Calculated properties

compound	system	method	remark	infrared intensity (per cell, field normal to the surface) [km/mol]
α-cristobalite SiO2(101) surface with 4.9 single silanol groups per nm²	band of the O-H stretch of weakly hydrogen-bonded OH bonded to Si (2 modes per cell) at the reacting site before the step O-H* + HfBr4 → O-HfBr3* + HBr, 1.6 nm² cell	r2SCAN+rVV10	not checked against measurements	36